Simulation summary

Formula & Space group & Method & Average volume per atom [Å³/atom] \\
\hline
barium manganese aluminum fluoride (BaMnAlF$_7$) & #15 & r²SCAN+U & 13 \\